Within HISS, the (10-11) surface of Mo6Cr7 (R-3m) (12.3 Å film) is found to have a work function of 4.37 eV.

HfAlC2 (1 1 0) (No. 123) (9.0 Å film) was studied in DFT-r2SCAN, where its work function equals 4.33 eV.